[r2SCAN on HSE06 geometries] bixbyite Y₂O₃, Co incorporated on the Y sublattice, charge +2, spin 3, on the Y site with 6 O at a mean 2.28 Å, about C1 symmetry, nucleus: O with 1 Co at 1.85 Å and 3 Y at 2.47 to 2.59 Å, 1.85 Å from the atom with the most spin (remark: a lower, rearranged state exists; in a test radical the isotropic part was over 25% off the all-electron value): isotropic ¹⁷O hyperfine coupling a = -15.6 MHz, axial ¹⁷O hyperfine coupling b (A∥ = a + 2b) = -1.57 MHz